β-Ga2O3 (C2/m), Si on Ga's site, charge +1, at a 4-fold site of Ga, Cs symmetry, local vibrational mode: the highest of 4, mainly a stretch of O-Si by HSE06 at r2SCAN's lattice (remark: its lab check passed, but had no case like this) => mode frequency (harmonic) 901 cm⁻¹
alpha-cristobalite SiO2 (101) surface carrying 4.9 × 10¹⁴ NH2/cm², band of the rock of CH3 bonded to C (mixed with the rock of CH3 bonded to N; rock of CH2 bonded to C and N; the highest in wavenumber of 4 such; one mode per cell) at the reacting site after the step N-H* + Hf(NEtMe)4 → N-Hf(NEtMe)3* + HNEtMe, cell area 1.6 nm² by r2SCAN+rVV10 (remark: such values missed their lab check in r2SCAN+rVV10; one of several forms of this termination; the product may have lower forms) => harmonic normal-mode frequency 1224 cm⁻¹
otherwise H-covered Si(110), band of the bend of SiH bonded to three Si (mixed with the bend of SiH bonded to Ge and two Si; 4 modes per cell) at the reacting site after the step Cl* + H* → HCl(g) (at two bonded surface atoms (Si-Cl and Ge-H)), 1.3 nm² cell by GGA-PBEsol (remark: the product may have lower forms) => harmonic vibrational frequency (intensity-weighted average) 588 cm⁻¹
zinc-blende AlAs (F-43m), vacancy of As next to interstitial H, charge -2, Cs symmetry, local vibrational mode: the highest of 4, mainly a stretch of Al-H by PBEsol at r2SCAN's lattice (remark: rough, as the stretch pulls hard on its neighbours) => harmonic vibrational frequency (64-site supercell, single k-point) 1804 cm⁻¹
β-Si3N4 (P63/m), C on Si's site next to O on N's site, charge -2, C1 symmetry, local vibrational mode: the highest of 2 found about its light atoms, an asymmetric Si-O-Si stretch by PBEsol at r2SCAN's lattice (remark: may lie within the host's longitudinal optical band) => mode frequency (harmonic) 1137 cm⁻¹
gaseous TiCl2Br⁺, singlet, cation of: bromodichlorotitanium by ωB97X-D3(BJ) => harmonic wavenumber of normal mode 1 of 6 in order of increasing frequency 94 cm⁻¹, harmonic wavenumber of normal mode 2 of 6 in order of increasing frequency 113 cm⁻¹, harmonic wavenumber of normal mode 3 of 6 in order of increasing frequency 126 cm⁻¹, harmonic wavenumber of normal mode 4 of 6 in order of increasing frequency 404 cm⁻¹, harmonic wavenumber of normal mode 5 of 6 in order of increasing frequency 546 cm⁻¹, harmonic wavenumber of normal mode 6 of 6 in order of increasing frequency 588 cm⁻¹
bixbyite In2O3 (Ia-3), Al dopant on an In site adjacent to a C dopant on an O site, charge +4, C1 symmetry, local vibrational mode: the 2nd highest of 7 found about its light atoms, mainly a stretch of O-C by HSE06 at r2SCAN's lattice (remark: its lab check passed, but had no case like this; further local modes may be missing) => mode frequency (harmonic) 1440 cm⁻¹
hydroxylated monoclinic HfO2(-111), with 2.3 terminal OH and 2.3 bridging OH per nm², band of the C-C stretch of CH bonded to two C (mixed with the bend of CH bonded to two C; skeletal bend at CH bonded to two C; the 3rd highest in wavenumber of 3 such; one mode per cell) at the reacting site after the step OH* + aniline → NHPh* + H2O, 1.3 nm² cell by GGA-PBEsol (remark: such values missed their lab check in r2SCAN+rVV10; the product may have lower forms) => harmonic normal-mode frequency 1024 cm⁻¹
gaseous SCl2⁺, doublet, cation of: sulfur dichloride by ωB97X-D3(BJ) => harmonic wavenumber of normal mode 1 of 3 in order of increasing frequency 245 cm⁻¹, harmonic wavenumber of normal mode 2 of 3 in order of increasing frequency 625 cm⁻¹, harmonic wavenumber of normal mode 3 of 3 in order of increasing frequency 647 cm⁻¹
gaseous CoCl(CO)⁺, quartet, cation of: carbonylchlorocobalt by ωB97X-D3(BJ) => harmonic wavenumber of normal mode 1 of 6 in order of increasing frequency 35 cm⁻¹, harmonic wavenumber of normal mode 2 of 6 in order of increasing frequency 254 cm⁻¹, harmonic wavenumber of normal mode 3 of 6 in order of increasing frequency 279 cm⁻¹, harmonic wavenumber of normal mode 4 of 6 in order of increasing frequency 283 cm⁻¹, harmonic wavenumber of normal mode 5 of 6 in order of increasing frequency 510 cm⁻¹, harmonic wavenumber of normal mode 6 of 6 in order of increasing frequency 2371 cm⁻¹
4H-SiC (P63mc), N on C's site next to interstitial H, 4H polytype, charge 0, Cs symmetry, local vibrational mode: the 3rd highest of 4 by r²SCAN => mode frequency (harmonic) 1330 cm⁻¹, wavenumber ν̃ in the harmonic approximation for ²H on the defect's H site 992 cm⁻¹
gaseous PFBr, name: bromofluorophosphorus by ωB97X-D3(BJ) => harmonic wavenumber of normal mode 1 of 3 in order of increasing frequency 240 cm⁻¹, harmonic wavenumber of normal mode 2 of 3 in order of increasing frequency 452 cm⁻¹, harmonic wavenumber of normal mode 3 of 3 in order of increasing frequency 849 cm⁻¹